Computed values

Q: What does r2SCAN molecular dynamics give for one impact of a neutral 50 eV Ar atom on α-cristobalite SiO2(101) with 4.9 single silanols per nm² (incident along the normal, on a line that passes 0.60 Å from H 0.1 Å above the top and 1.31 Å from O 0.3 Å below the top, slab at 0 K) (remark: the total energy wasn't well conserved; the slab is thin for this impact; one trajectory, not a mean)?
A: The kinetic energy of the atoms that stay (at the run's end, after 273 fs) is 10.03 eV, the gain in potential energy (at the run's end, after 273 fs) is 16.61 eV and the energy carried off by the damping that stands for the surrounding solid (at the run's end, after 273 fs) is 24.44 eV.

Task: estimate the DFT (r2SCAN) result for V_O + N near the interface of a-ZrO₂ on a-Al₂O₃ (0.1 Å deep in a-Al₂O₃, measured from interface 1) (remark: one site in one model; a metastable level in HSE06; the same calculation in HSE06 missed its lab check).
Answer: transition level above valence band of amorphous ZrO2 (+1/0) 1.93 eV